{"compound": "Sr₂AuAs", "space_group": "Fm3̄m, cubic", "system": "on the lattice of Ba2AuAs", "method": "r²SCAN", "remark": "without LO-TO splitting", "maximum zone-center phonon frequency (no LO-TO splitting) [cm^-1]": 103}
{"compound": "HfNiSi2", "space_group": "Pmn21", "method": "r²SCAN+rVV10", "formation enthalpy [eV atom⁻¹]": -0.59}
{"compound": "Au2InBS4", "space_group": "I-4", "method": "PET-OMat-S (machine-learned potential)", "remark": "without LO-TO splitting", "maximum zone-center phonon frequency (no LO-TO splitting) [cm^-1]": 576}
{"compound": "lanthanum gallate", "space_group": "P6₃/mmc, hexagonal", "method": "GGA-PBEsol", "static k value": 31.8, "observed": "LaGaO3 (distorted perovskite, Pnma): static permittivity 25"}
{"compound": "zirconium tetrafluoride", "space_group": "Fdd2, orthorhombic", "method": "r²SCAN", "min. optical phonon freq. at Γ (imag. as negative) [cm^-1]": 80.60, "relative permittivity εr (electronic contribution, averaged over directions)": 2.246, "zero-frequency electronic refractive index (directional average)": 1.499, "observed": "ZrF4 (monoclinic, C2/c): refractive index 1.59 (at 589 nm)"}
{"compound": "RaTiO₃", "space_group": "Pm3̄m, cubic", "method": "LDA", "directionally averaged hole effective mass (harmonic mean) [mₑ]": 0.534, "Voigt–Reuss–Hill shear modulus [GPa]": 119.5, "VRH-averaged elastic modulus E [GPa]": 296.2, "stiffness matrix element C11 [GPa]": 323.9, "stiffness matrix element C12 [GPa]": 122.7}
{"compound": "PdRuF₆", "space_group": "R3̄, rhombohedral", "system": "+1% biaxial strain in the (0001) plane", "method": "r²SCAN", "volume [Å^3/atom]": 13.1}
{"compound": "K₂CdSiSe₄", "space_group": "I4̄, tetragonal", "method": "PET-OMat-S+D3(BJ) (machine-learned potential)", "stiffness matrix element C11 [GPa]": 55.08, "stiffness matrix element C12 [GPa]": 21.57, "stiffness matrix element C13 [GPa]": 18.11, "stiffness matrix element C33 [GPa]": 22.97, "stiffness matrix element C44 [GPa]": 9.20}
{"compound": "W₂MoGeC₄", "space_group": "P3m1, trigonal", "system": "+0.5% biaxial strain in the (11-20) plane", "method": "HSE", "volume [Å^3/atom]": 12.5}
{"compound": "RbInSnBr₆", "space_group": "P312, trigonal", "method": "HSE03", "calculated smallest direct gap [eV]": 2.968}
{"compound": "211 MAX phase Ta₂AlC", "system": "+1.2% biaxial strain in the (10-10) plane", "method": "PET-OMAD-S (machine-learned potential)", "volume [Å^3/atom]": 14.4}
{"compound": "HfTe", "space_group": "P-6m2", "system": "at 4 GPa", "method": "r²SCAN", "lattice parameter a [Å]": 3.694, "length of lattice vector c [Å]": 3.830, "density [g/cc]": 11.23, "average nearest-neighbour interatomic distance [Å]": 2.866, "minimum first-shell coordination distance d_min of Hf [Å]": 2.866, "maximum distance from Hf to its first-shell neighbors [Å]": 2.866}
{"compound": "Cd₂HgSeTe₂", "space_group": "Imm2, orthorhombic", "method": "HSE", "calculated smallest direct gap [eV]": 0.849}
{"compound": "UNI", "space_group": "P4/nmm, tetragonal", "method": "LDA+U", "net magnetization [μ_B/atom]": 0.67}
{"compound": "HfTi2Ir9", "space_group": "P-3m1", "method": "GGA-PBEsol", "calculated band-gap energy [eV]": 0.00}
{"compound": "InBiS₂", "space_group": "C2/m, monoclinic", "system": "at 4 GPa", "method": "r²SCAN", "remark": "doubtful", "calculated band-gap energy [eV]": 0.00}